Computed values

| compound | space group | case | theory | remark | E_vac − E_F [eV] |
|---|---|---|---|---|---|
| Cu3AgPd2 | - | (101) film, t_film ≈ 8 Å, surface ∥ parent {310}_cubic, outermost Cu → Au | DFT (PBEsol) | - | 4.9 |
| FeSi2 (iron disilicide) | - | (110) film, around 8 Å in thickness | DFT-LDA | - | 4.9 |
| Al4Fe3Mn2 | - | (10-10) film, thickness: approx. 14 Å, indexing: ordered cell, substitution: In for outermost Al | DFT (PBEsol) | - | 4.4 |
| WNi3 | I4/mmm | (100) surface, 7.1 Å film | DFT (PBEsol) | - | 5.0 |
| YAsSe (010) | Pnma | 9.6 Å slab | mTASK | doubtful | 4.4 |
| Y3PS2 (11-20) | P-3m1 | 7.8 Å slab | DFT (PBEsol) | - | 3.1 |
| Al2Ca3Si2 (010) | Immm | 11.1 Å slab | optPBE-vdW | - | 3.6 |
| Ta2MoN3 | P-6m2 | (11-20) surface, 7.3 Å film | HISS | - | 4.8 |
| TiCuGe (010) | Pnma | 5.7 Å slab | DFT (PBEsol) | - | 4.5 |
| AlRu3Ta4 (110) | P4/mmm | 6.3 Å slab | r²SCAN+D3(BJ)-ATM | - | 4.5 |
| SnPd7Ge2 (100) | I4/mmm | 8.0 Å slab | mBEEF | - | 4.6 |
| Hf2Nb2Zn | I4/mmm | (110) surface, 4.7 Å film | optPBE-vdW | - | 4.5 |
| FeMnYGe2 | - | (100) film, approx. thickness 8 Å, Re instead of the outermost Mn | DFT (r2SCAN) | doubtful | 4.3 |
| NiCu3Al | R3m | (11-20) surface, 9.1 Å film | DFT (PBEsol) | - | 4.4 |
| AlRhHf (001) | Pnma | 11.2 Å slab | rev-vdW-DF2 | - | 4.1 |
| CoCrV4 (110) | P4/mmm | 6.1 Å slab | DFT (PBEsol) | - | 4.8 |
| NiBa2O4 (001) | I4/mmm | 19.3 Å slab | r²SCAN+rVV10 | - | 3.2 |
| ZnAgGd2 (110) | P4/mmm | 10.1 Å slab | DFT (PBEsol) | - | 3.2 |
| Ti2La3N6 (101) | I4/mmm | 3.9 Å slab | HISS | - | 4.6 |
| ScLa2 (10-10) | R32 | 7.1 Å slab | BEEF-vdW | - | 3.0 |
| WNbTa4 (110) | P4/mmm | 9.2 Å slab | r²SCAN+SOC | - | 4.8 |
| BiNa2Cs (10-10) | P-3m1 | 9.7 Å slab | DFT (PBEsol) | - | 1.9 |
| AlB2 | - | (10-11) film, about 10 Å thick, with Mn for the outermost Al | DFT (PBEsol) | - | 4.7 |
| Nb7Ir6 | R-3m | (10-11) surface, 8.9 Å film | hybrid DFT (HSE06) | - | 4.5 |